Computed values

## InGaZnO4 with an amorphous structure, O atom (bonded to 1 Ga and 2 Zn at 1.86 to 2.06 Å), defect-free, quenched sample 4
LAK on r²SCAN geometries results
remark: such values missed their lab check; a learned potential made the glass
quadrupole coupling C_Q of ¹⁷O: 3.08 MHz

## amorphous indium gallium oxide with an atomic In:Ga ratio of 3:1, O atom (bonded to 4 In; 2.63 Å from the defect) at an O vacancy holding one H (charge -1; as H on metal; the missing O was bonded to 3 In and 1 Ga; nearest metals In at 2.0 Å, Ga at 2.1 Å, In at 2.5 Å, In at 3.3 Å and In at 3.6 Å)
HSE06 on r²SCAN geometries results
remark: such values missed their lab check; a learned potential made the glass; it may ionize in a larger cell; metals trap two of the electrons, and in HSE06 such forms are almost never as stable as charge +1; includes a lasting rearrangement of the glass
quadrupole coupling C_Q of ¹⁷O: -2.29 MHz

## amorphous In-Ga-Zn-O (In:Ga:Zn = 1:3:2), O atom (bonded to 2 Ga and 1 Zn at 1.84 to 2.01 Å), defect-free, quenched sample 5
r²SCAN results
remark: such values missed their lab check; a learned potential made the glass
quadrupole coupling C_Q of ¹⁷O: 3.76 MHz
field-gradient asymmetry η: 0.19

## amorphous In-Ga-Zn-O (In:Ga:Zn = 2:1:2), O atom (bonded to 2 In, 1 Ga and 1 Zn at 1.89 to 2.18 Å), defect-free, quenched sample 1
HSE06 on r²SCAN geometries results
remark: such values missed their lab check; a learned potential made the glass
quadrupole coupling C_Q of ¹⁷O: -1.52 MHz